Calculated properties

crystal	method	remark	electron tunneling barrier [eV]
film of a-Nb₂Zr₂O₉ on 4H-SiC	r2SCAN with hybrid band edges	a learned potential made the glass; this method failed a lab check: barrier for electrons	-0.123